DFT results

r²SCAN gives TaNbFe [Ima2, orthorhombic] a mean Bader atomic volume of tantalum of 17.0 Å3, a mean Bader atomic volume of niobium of 15.8 Å3 and a mean Bader atomic volume of iron of 14.6 Å3.

r2SCAN+U predicts that Ba<sub>3</sub>Pu<sub>2</sub>MoO<sub>9</sub> [Pc, monoclinic] has a mean Bader atomic volume of barium of 23.4 Å3, a mean Bader atomic volume of plutonium of 15.5 Å3, a mean Bader atomic volume of molybdenum of 10.6 Å3 and a mean Bader atomic volume of oxygen of 14.0 Å3.

r²SCAN gives Ti<sub>6</sub>Mn<sub>5</sub>Ga [Immm, orthorhombic] a mean Bader atomic volume of titanium of 11.1 Å3, a mean Bader atomic volume of manganese of 17.7 Å3 and a mean Bader atomic volume of gallium of 19.7 Å3.

r²SCAN gives Sc3Ni2Sn4 [C2/m] a mean Bader atomic volume of scandium of 12.6 Å3, a mean Bader atomic volume of nickel of 15.5 Å3 and a mean Bader atomic volume of tin of 28.6 Å3.

r²SCAN predicts that YPd<sub>2</sub>Ag [Fm-3m, cubic] has a mean Bader atomic volume of yttrium of 13.9 Å3, a mean Bader atomic volume of palladium of 20.6 Å3 and a mean Bader atomic volume of silver of 18.6 Å3.

r²SCAN predicts that Ta6RhSn [Pm-3] has a mean Bader atomic volume of tantalum of 16.7 Å3, a mean Bader atomic volume of rhodium of 20.9 Å3 and a mean Bader atomic volume of tin of 20.9 Å3.

r²SCAN predicts that Ag<sub>2</sub>ZnSn [P4/mmm, tetragonal] has a mean Bader atomic volume of silver of 18.6 Å3, a mean Bader atomic volume of zinc of 15.2 Å3 and a mean Bader atomic volume of tin of 21.5 Å3.

r²SCAN gives Y<sub>3</sub>Mg<sub>3</sub>Rh<sub>2</sub>Zn [P-62m, hexagonal] a mean Bader atomic volume of yttrium of 17.1 Å3, a mean Bader atomic volume of magnesium of 8.0 Å3, a mean Bader atomic volume of rhodium of 37.6 Å3 and a mean Bader atomic volume of zinc of 39.3 Å3.

r²SCAN gives Zr<sub>8</sub>ZnSn<sub>2</sub> [C2/m, monoclinic] a mean Bader atomic volume of zirconium of 20.1 Å3, a mean Bader atomic volume of zinc of 22.5 Å3 and a mean Bader atomic volume of tin of 29.5 Å3.

r²SCAN gives Sc<sub>2</sub>HfSe<sub>4</sub> [C2/m, monoclinic] a mean Bader atomic volume of scandium of 11.1 Å3, a mean Bader atomic volume of hafnium of 14.6 Å3 and a mean Bader atomic volume of selenium of 31.0 Å3.

r2SCAN+U predicts that RbCoAsF<sub>6</sub> [P1, triclinic] has a mean Bader atomic volume of rubidium of 27.2 Å3, a mean Bader atomic volume of cobalt of 10.6 Å3, a mean Bader atomic volume of arsenic of 13.9 Å3 and a mean Bader atomic volume of fluorine of 16.0 Å3.

r²SCAN predicts that InCr<sub>5</sub>S<sub>8</sub> [P1, triclinic] has a mean Bader atomic volume of indium of 27.9 Å3, a mean Bader atomic volume of chromium of 9.5 Å3 and a mean Bader atomic volume of sulfur of 22.8 Å3.